DFT results

Within DFT (r2SCAN), a magnesium interstitial defect in beta-silicon nitride (in the energetically most favorable arrangement on its migration route) (remark: not checked against measurements) is found to have a minimum eigenvalue of the elastic dipole tensor P(q = +2), electron chemical potential at the VBM (positive for a defect that expands the host) of 0.2 eV, an intermediate principal value of the elastic dipole tensor (positive = expansive) for charge state +2, Fermi level at the VBM of 5.4 eV and a highest elastic dipole principal value for the defect with charge +2, Fermi level at the top of the valence band (expansion positive) of 5.4 eV.
Within optB88-vdW//rev-vdW-DF2, CH3NC(CH3)NCH2 on Al/Co-terminated CoAl(110) (remark: the same calculation in rev-vdW-DF2 missed its lab check) is found to have an adsorption energy E_ads (negative = bound) of -2.95 eV and a reaction energy to form it from the gases CH4, NH3 and H2 of 3.08 eV.
the (001) surface of antipolar orthorhombic (Pbca) ZrO2 (long axis a, with water at a chemical potential of -1.5 eV from a free molecule's energy at 0 K, lowest termination found) was studied in r²SCAN+rVV10 (remark: this method missed its lab check), where its surface energy equals 1.52 J/m².
The reaction SiH4(g) → SiH3* + H* (dissociative adsorption) at neighbouring atoms of two dimers in one row (bare Ge and bare Ge) on bare Si(001)-2×1 surface (surface supercell of 2.36 nm²) was studied in RPBE//r²SCAN+rVV10 (remark: not checked against measurements; a state with two lone dangling bonds may have a lower, spin-polarized form), where its E_rxn (product vs. separated reactants) equals -0.67 eV.
Within transition-state theory on optB88-vdW//r²SCAN+rVV10, the reaction Ti(NMe2)4 → Ti(NMe2)3* + NMe2* (Ti(NMe2)4 = tetrakis(dimethylamido)titanium) at a full inhibitor layer of acetic acid (bound by AcOH → C2H3O2* + ½ H2; 7.6 per nm²) on bare Ru(0001) (1.57 nm² cell, gas at 10 Pa) (remark: not checked against measurements; from a constrained structure, not a true saddle; its electronic state is in doubt; the final products' energy is unknown; the inhibitors move aside, over an unknown barrier; with estimated vibrations) is found to have a log10 of the site-normalized net reaction rate in s⁻¹ at 150 °C, with competing channels neglected of -75.2, a log10 of the site-normalized net reaction rate in s⁻¹ at 250 °C, with competing channels neglected of -62.1 and a log10 of the site-normalized net reaction rate in s⁻¹ at 350 °C, with competing channels neglected of -53.2.
A Ga atom (bonded to 4 O; 2.56 Å from the defect) at interstitial H (charge +1; as a hydroxyl; nearest metals In at 2.4 Å, In at 2.5 Å, Ga at 2.6 Å, In at 2.8 Å and In at 3.0 Å) in amorphous InGaZnO_x (In/Ga/Zn molar ratio 2/1/1) was studied in DFT (r2SCAN) (remark: such values missed their lab check; a learned potential made the glass), where its ⁷¹Ga QCC (C_Q) equals -17.0 MHz and its quadrupole asymmetry parameter η equals 0.10.
Within HSE06 on r²SCAN geometries, a Ga atom (neighbours O at 1.84, 1.90 and 1.92 Å; H at 1.57 Å; nearest metal Zn at 2.81 Å; 1.57 Å from the defect) at an O vacancy holding one H (charge 0; as H on metal; the missing O was bonded to 1 Ga and 2 Zn; nearest metals Ga at 1.6 Å, Zn at 2.1 Å, Zn at 2.9 Å, Zn at 3.1 Å and Zn at 3.5 Å) in amorphous Ga-Zn oxide (Ga:Zn = 1:5) (remark: not checked against measurements; a learned potential made the glass; this method's Ga and In couplings were 30 to 70% too small in two measured radicals; the isotropic part lacks core polarization; this form is never the stable one in HSE06) is found to have a ⁶⁹Ga isotropic HFC constant of 13.8 MHz, a ⁶⁹Ga principal hyperfine coupling (smallest in magnitude) of 10.4 MHz, an intermediate-magnitude principal value of the ⁶⁹Ga hyperfine tensor of 10.7 MHz and a largest-magnitude principal component of the gallium-69 hyperfine interaction of 20.2 MHz.
a (0001) slab in vacuum with 7 cation layers cleaved from bulk wurtzite AlN (space group P6_3mc) ((2×2) cell, OH⁻(ads) on the (+) face, H⁺(ads) on the (−) face, 3 of each per 33 Å²) was studied in r²SCAN+rVV10 (remark: not checked against measurements; sensitive to the arrangement of H), where its E_vac at the face with positive polarisation charge referenced to E_vac at the face with negative polarisation charge equals 1.87 eV.
Al-site Ni in the asymmetrical (1 -4 1)/(-11 -4 5) GB (Σ27, 35.4°) of NiAl with the CsCl structure (energetically preferred among the arrangements tried, N_antisite/A = 1.92 nm⁻²) was studied in RPBE (remark: not checked against measurements), where its average segregation energy per antisite atom relative to a substitutional site in bulk NiAl (negative if bound) equals -0.65 eV.
RuCl4* + AlH3* → AlH3Cl* + RuCl3* on RuAl(100) (Al termination) was studied in rev-vdW-DF2, where its d(Ru–Cl) at the transition state for the bond being cleaved equals 3.10 Å, its Cl···Al distance in the TS geometry (bond making) equals 3.23 Å, its ν‡ (magnitude of the imaginary frequency, fixed slab) equals 112 1/cm, its q_Bader(ads) at the TS equals -3.32 e and its ZPE difference between transition state and initial state equals -0.01 eV.
MoOCl3 adsorbed on Mo(110) precovered with 23.2 B per nm² (1.12 nm² cell) was studied in RPBE//rev-vdW-DF2 (remark: the same calculation in rev-vdW-DF2 missed its lab check on clean surfaces; an adsorbed state may be short-lived; it may split as it lands), where its coverage-induced change in adsorption energy from the clean surface (positive if weaker) equals 1.59 eV.
Within binary-encounter-Bethe (BEB) theory on Hartree-Fock orbitals with an ωB97M-V threshold, gaseous SnO(OH) (name: hydroxooxotin) (remark: not checked against measurements) is found to have a Maxwellian electron-impact ionization rate coefficient at Te = 2 eV of 1.4e-16 m³/s, a Maxwellian electron-impact ionization rate coefficient at Te = 3 eV of 1.2e-15 m³/s, a Maxwellian electron-impact ionization rate coefficient at Te = 5 eV of 8.2e-15 m³/s and a Maxwellian electron-impact ionization rate coefficient at Te = 10 eV of 4.4e-14 m³/s.
gaseous Nb (name: niobium atom) was studied in ωB97M-V//ωB97X-D3(BJ) (remark: not checked against measurements; an atom's spin-orbit lowering may be too small), where its first adiabatic ionization energy equals 6.59 eV.
Within optB88-vdW//PBE0-D3(BJ), the gas-phase reaction Zn(C2H5)(hfac) → Zn(C2H5) + hfac (hfac: hexafluoroacetylacetonate) (remark: not checked against measurements) is found to have a ΔH_298K of reaction of 402.0 kJ mol⁻¹.
Within ωB97M-V//ωB97X-D3(BJ), gaseous SiH2(OtBu) (name: (tert-butoxo)dihydridosilicon) is found to have a Si-centred 3p character of the orbital holding the additional electron in the structurally relaxed anion of 64 %, a Si-centred 3s character of the orbital holding the additional electron in the structurally relaxed anion of 20 %, a H-centred 1s character of the orbital holding the additional electron in the structurally relaxed anion of 10 % and an excess-electron orbital RMS radius (optimised anion) of 1.8 Å.
Within HSE06 on r²SCAN geometries, an O atom (bonded to 1 Ga and 2 Zn; 3.05 Å from the defect) at an O vacancy (charge +2; the missing O was bonded to 1 Ga and 2 Zn; nearest metals Zn at 1.9 Å, Ga at 2.4 Å, Zn at 2.5 Å, Ga at 2.8 Å and Zn at 3.6 Å) in amorphous InGaZnO_x (In/Ga/Zn molar ratio 1/3/6) (remark: such values missed their lab check; a learned potential made the glass) is found to have an oxygen-17 quadrupolar coupling C_Q of -6.07 MHz.
A Zn atom (bonded to 5 O at 1.99 to 2.13 Å) in a-Ga-Zn-O (cation ratio Ga:Zn = 1:2) (quenched structure 1, no defects) was studied in DFT (r2SCAN) (remark: such values missed their lab check; a learned potential made the glass), where its ⁶⁷Zn quadrupolar coupling constant C_Q equals 13.9 MHz and its quadrupole asymmetry parameter η equals 0.59.
Within RPBE//rev-vdW-DF2, the reaction Mo(NH3)Br4* → Mo(NH3)Br3* + Br* on Mo/N-terminated β-Mo2N(001) (remark: further bonds break past the saddle) is found to have an Ea from the adsorbed reactant of 0.24 eV.
Within ωB97M-V/SMD//B3LYP-D4 with 12 explicit outer waters, aqueous [SnCl(OH)4(H2O)]⁻ (octahedral, singlet) is found to have a total IAO charge on the outer water molecules of -0.38 e.
gaseous Ga(allyl)2⁻ (singlet, anion of: bis(allyl)gallium) was studied in ωB97X-D3(BJ), where its ZPVE equals 3.740 eV.
aqueous [Cu(NCS)(H2O)5]⁺ (octahedral, doublet, ligand bound by 1 N; ligand, in any protonation state: thiocyanate) was studied in B3LYP-D4/C-PCM with no outer waters, where its max. harmonic vib. freq. equals 3842 1/cm.
An In atom (neighbours O at 2.05, 2.12, 2.19, 2.22, 2.26 and 2.35 Å; nearest metal Zn at 3.02 Å; 4.73 Å from the defect) at an O vacancy (charge +1; the missing O was bonded to 2 In and 2 Zn; nearest metals Zn at 1.9 Å, In at 2.0 Å, In at 2.5 Å, Zn at 3.0 Å and Ga at 3.4 Å) in amorphous InGaZnO_x (In/Ga/Zn molar ratio 1/1/2) was studied in LAK on r²SCAN geometries (remark: a learned potential made the glass; this form is never the stable one in HSE06), where its l = 0 component of the spin population in the atom's PAW augmentation sphere equals 0.003 electrons, its p-projected spin density integrated over the atomic PAW sphere equals 0.002 electrons and its on-site d spin population (PAW sphere) equals 0.001 electrons.
the gas-phase dissociative ionization e⁻ + AlBrI → AlBr⁺ + I + 2 e⁻ was studied in r²SCAN-D4//ωB97X-D3(BJ) (remark: not checked against measurements), where its Eth (thermochemical, 0 K) equals 10.74 eV.
polar orthorhombic (Pca21) Hf0.5Zr0.5O2 with Mg on 3.12% of the cation sites and compensating vacancies on 1.56% of the O sites (zero pressure, single Zr16Hf15MgO63 SQS realization, uniform (no nucleation or domain walls) switching via Pbcm with through-plane O displacement past the cations) was studied in DFT-LDA (remark: not checked against measurements), where its switching barrier Eb equals 143.8 meV per formula unit, its energy of the switched state relative to the initial state, with the dopant sites unchanged equals 0.4 meV per formula unit and its ferroelectric polarization Ps along c, half of the total reversal 2P_s equals 66.0 μC/cm².